DFT results

clinopyroxene magnesium metagermanate (C2/c, No. 15), neutral missing Mg atom, lattice site 4e, (x, y, z) = (0, 0.09, 0.25), at the Mg-rich chemical potential by DFT-r2SCAN → formation energy 9.98 eV
Ag$_{2}$CdSiSe$_{4}$ (I$\bar{4}$2m, No. 121), missing Se atom by r²SCAN+rVV10 with HSE06 band edges → zero phonon line (electron capture at charge +2) 0.74 eV, relaxation energy (electron capture at charge +2) 0.79 eV, mean phonon energy (electron capture at charge +2) 6 meV, lower bound on the Huang Rhys factor (electron capture at charge +2) 123.9, classical barrier to nonradiative capture (electron capture at charge +2) 0.00 eV
1T-stannic selenide (P$\bar{3}$m1, No. 164), (0001) facet, terminated by Se over Sn, from the bulk band edges by DFT-HSE06 → ionization potential 6.49 eV
Hf$_{3}$SnO$_{8}$ (P2, No. 3), H interstitial, under the most favorable growth conditions for the defect by r²SCAN with HSE06 band edges (remark: further charges may be stable) → formation energy with Fermi level at valence band top (charge +1) -2.34 eV, formation energy with Fermi level at valence band top (charge -1) 6.92 eV